Calculated properties

| formula | symmetry | system | theory | remark | result | experimental value |
|---|---|---|---|---|---|---|
| CrRh7 | Fm-3m | neutral O interstitial, 32-atom cell | DFT (PBEsol) | - | N(E) within ~0.4 eV of E_F 1.176 states/eV per atom; spin polarisation near the Fermi level 12.05 %; total magnetization of the cell 4.804 μB; max. atomic spin moment m_s 2.103 μB | - |
| Zr4CN3(11-20) | P-3m1 | 8.0 Å thin film | hybrid DFT (HSE06) | - | calculated band gap 0.0 eV | - |
| chalcopyrite copper gallium sulfide | - | Na-on-Cu substitution, 1/10 substitution | hybrid DFT (HSE06) | - | calculated widest DOS gap near the Fermi level E_F 2.195 eV; calculated ε(lowest unoccupied) − ε(highest occupied) 2.195 eV | undoped CuGaS2 (I-42d): band gap = 2.53 eV |
| Ba4PBiO | I4mm | Sb-on-Bi substitution, 1/5 substitution | DFT (LDA) | doubtful: it includes the strain energy of another functional's geometry | substitution energy -0.2 eV | - |
| Mn2Fe(001) | C2/c | 3.9 Å thin film | vdW-DF-cx | - | electron work function 4.9 eV | - |
| MgHfNi4 | F-43m | neutral Mg vacancy, 24-atom supercell, referenced to the pure elements | SevenNet-l3i5 (machine-learned potential) | - | E_form 1.6 eV | - |
| Co3C2Se2O10 | C2/m | - | r²SCAN+rVV10 | - | calculated widest DOS gap near the Fermi level E_F 1.311 eV; calculated ε(lowest unoccupied) − ε(highest occupied) 1.311 eV | - |
| FePt5 | P4/mmm | (110) surface, 7.7 Å film | PET-OMat-S (machine-learned potential) | - | surface energy γ 2.0 J/m² | - |
| zinc tantalate | P42/mnm | Zr-on-Ta substitution, 1/8 substitution | hybrid DFT (HSE06) | doubtful: it includes the strain energy of another functional's geometry | substitution energy 1.8 eV | - |
| Zr3In2Al | P4/mmm | (110) surface, 4.4 Å film | hybrid DFT (HSE06) | doubtful: it includes the strain energy of another functional's geometry | surface energy γ 1.5 J/m² | - |
| TiPt3S3Te3Se2 | Cm | - | vdW-DF | doubtful: it includes the strain energy of another functional's geometry | enthalpy of mixing ΔH_mix from the Cm end members TiPt3S3Se5 and TiPt3S3Te5 3.197 meV/atom | - |
| ZrWSi | Fmmm | - | DFT (r2SCAN) | - | N(E) within ~0.4 eV of E_F 0.418 states/eV per atom | - |
| Cs2MnBr6 | - | (111) film, about 12 Å thick (on the ordered crystal's own axes) | hybrid DFT (HSE06) | - | max. atomic spin moment m_s 3.479 μB | - |
| Cs2SnSb2 | C2/c | Se substituting for Sb, 1 in 12 | hybrid DFT (HSE06) | - | substitution energy -0.7 eV | - |
| Sn3S2Se4 | - | nanosheet | r²SCAN+D3(BJ) | - | electron affinity (EA) 5.2 eV | - |
| ZrCoGe | P4/nmm | (100) surface, 3.8 Å film | WC | - | electron work function 4.0 eV | - |